At the PBE level, AlGaSb2 in P3m1 shows a formation energy of -0.2 eV/atom.

At the PBEsol level, Co4Mn2TiSb in P4/mmm (1 + 1 superlattice) shows a net magnetic moment μ of 1.4 Bohr magnetons per atom.

At the PBE+D3(BJ) level, a 2D slab of ScBiSe2Te (remark: doubtful) shows an electron affinity (EA) of 4.0 eV.

At the PBEsol level, CsCl-type CsBr in Pm-3m shows an average volume per atom of 38 Å^3/atom.

According to PBE, ordered InP0.5Sb0.5 in P-4m2 has a formation energy of -0.1 eV/atom.

At the rev-vdW-DF2 level, a 2D slab of B2CTe (180°-twisted bilayer, B-on-Te stacking) (remark: doubtful) shows a vacuum work function of 3.3 eV.

According to SCAN, BaAsP in P6/mmm (1:1 superlattice) has a density of states N(E) averaged over approximately EF ± 0.4 eV of 0.412 states/eV per atom.

At the SevenNet-0 (machine-learned potential) level, La4Sb2F4BrCl in Pmm2 (2:2 superlattice) shows an average volume per atom of 23 Å^3/atom.

At the PET-OMat-S (machine-learned potential) level, TiNbC in P3m1 shows a G_VRH of 58.45 GPa, a VRH-averaged elastic modulus E of 157.0 GPa, a C11 of 337.3 GPa, a C12 of 86.55 GPa, a C13 of 84.82 GPa and a C33 of 314.7 GPa.

At the r2SCAN+rVV10 level, NaLiBi2Te4 in I-4m2 (1:1 superlattice) shows a theoretical VBM–CBM gap of 0.6 eV.

According to PBE+D3(BJ), a 2D slab of Bi2Se2Te (bilayer, parallel stacking, Se over Se) has an E_vac − E_VBM of 5.6 eV.

According to GLLB-SC, Mg3Zn3SSe5 in Cm (1:1 superlattice) has an electron effective mass m* of 0.18 m0.

According to HSE06@PBE, a sheet of Sb2SeTe2 (two layers, turned 180°, Te over Sb) (remark: doubtful) has an electron affinity (EA) of 4.7 eV.

According to rev-vdW-DF2, a 2D slab of MgSiS3 (two monolayers stacked with a 180° twist, sulfur above sulfur) has a unit cell dimension a of 3.445 Å, a ⟨dNN⟩ of 2.375 Å, a separation of the outermost nuclei along the surface normal of 15.58 Å and an interlayer separation d (center to center) of 9.556 Å.

At the PET-OMAD-S (machine-learned potential) level, HfZrV2Re2 in Imm2 (1:1 superlattice) shows an elastic Debye temperature θD of 250.8 K.

According to PBEsol, Mg3AsP in P-3m1 (2:2 superlattice) has a mean high-frequency relative permittivity of 10.12 and a directionally averaged long-wavelength refractive index of 3.181.